DFT results

HISS predicts that oxygen vacancy near the a-Al2O3/a-SiO2 interface (d_int = 2.6 Å (in a-Al2O3, from interface #1)) (remark: one site in one model; a nearby site is lower; a lower state of another sort isn't counted; a lower structure may be missing; the same calculation in HSE06 missed its lab check) has an E(+2/+1) − E_V, with E_V of amorphous Al2O3 of 3.51 eV.